Calculated properties

m-zirconium(IV) oxide, Pt on the Zr site, charge -2, atom: Zr with 7 O at 1.96 to 2.30 Å, 4.1 Å from the defect / PBEsol ΔSCF on r2SCAN geometries (remark: such values missed their lab check, which had only other elements) / ΔE$_B$(Zr 3d) relative to the perfect crystal -0.65 eV
ZrSiO4 (space group I41/amd), vacancy of O next to a vacancy of Si, charge -2, atom: Zr with 7 O at 1.97 to 2.31 Å, 2.4 Å from the defect / HSE06 ΔSCF on r2SCAN geometries (remark: such values missed their lab check, which had only other elements) / ΔE$_B$(Zr 3d) relative to the perfect crystal -0.96 eV
amorphous SiO$_2$ with an orthorhombic Hf$_{0.5}$Zr$_{0.5}$O$_2$(100) overlayer, Zr atom (bonded to 7 O at 1.97 to 2.67 Å; 2.6 Å from the defect's centre; 1.2 Å into the orthorhombic Hf0.5Zr0.5O2 from the interface) at interstitial H (charge +1; 0.4 Å into the orthorhombic Hf0.5Zr0.5O2 from the interface) in a stack / PBEsol ΔSCF on HSE06 geometries (remark: atoms' shifts narrowly missed their lab check; one small model of the interface; the alloy is an ordered stand-in) / core-level Zr 3d binding-energy shift (relative to the mean line inside the orthorhombic Hf0.5Zr0.5O2 without the defect) 0.56 eV / initial-state part of the Zr 3d shift (relative to the mean line inside the orthorhombic Hf0.5Zr0.5O2 without the defect) 0.41 eV / Zr 3d ΔBE, final-state part (ref. mean line inside defect-free o-Hf$_{0.5}$Zr$_{0.5}$O$_2$) 0.15 eV
monoclinic ZrO$_2$(010) sandwiched between TiN(001) electrodes with an excess of 5.5 O atoms/nm², Zr atom (bonded to 8 O at 2.08 to 2.51 Å; 2.1 Å from the defect's centre; 3.1 Å into the monoclinic ZrO2(010) from the electrode's outer plane) at an O vacancy (2.0 Å into the monoclinic ZrO2(010) from the electrode's outer plane) in a stack / PBEsol ΔSCF on r2SCAN geometries (remark: atoms' shifts narrowly missed their lab check; one small model of the interface; includes a wider rearrangement of the stack; atoms move off their sites; the defect has rebonded away from its first site; a final state screened by an electron from the metal, up to 1 eV under the poorly screened one; the shift's zero is unsure by a few tenths of an eV) / zirconium 3d core-electron binding energy relative to its average between 3 and 5.5 Å from the metal in defect-free monoclinic ZrO$_2$(010) 0.13 eV / Zr 3d initial-state BE shift relative to the average for atoms between 3 and 5.5 Å from the metal in pristine monoclinic ZrO$_2$(010) 0.43 eV / final-state (screening) component of the Zr 3d binding-energy shift with respect to the mean peak position 3–5.5 Å from the metal in monoclinic ZrO$_2$(010) without the defect -0.30 eV